With r2SCAN+rVV10, we obtain for indium gallium selenide (InGa3Se5) (C2) a mass per unit volume of 5.06 g cm⁻³, an E_compound − E_competing phases of 63 meV/atom and a cohesive energy of 3.43 eV atom⁻¹.

With optB86b-vdW, we obtain for CsMg4SbTe3 (P21) a mass per unit volume of 3.93 g cm⁻³ and an E_compound − E_competing phases of 36 meV/atom.

With DFT (r2SCAN), we obtain for Ba4IrO7 (P-1) a mass per unit volume of 6.59 g cm⁻³, an E_compound − E_competing phases of 11 meV/atom and a cohesive energy of 5.23 eV atom⁻¹.

Calculations on Y5N4F2 (P-3m1) with r2SCAN+rVV10 yield a mass per unit volume of 5.72 g cm⁻³, an E_compound − E_competing phases of 0 meV/atom, a cohesive energy of 6.46 eV atom⁻¹ and an electronic density of states at the Fermi level N(E_F) of 0.13 per eV per atom.